Calculated properties

According to DFT (r2SCAN), Cr at the (11-23)[1-100] symmetric tilt grain boundary in hcp Ru (most stable site, one solute atom per 0.83 nm²) has a distance from the Cr solute to the nearest Ru atom of 2.65 Å, a net Bader charge of the Cr solute of 0.88 e, a Hirshfeld magnetic moment of the Cr solute of 2.82 μ_B and a Cr solute Voronoi volume of 15.5 Å³.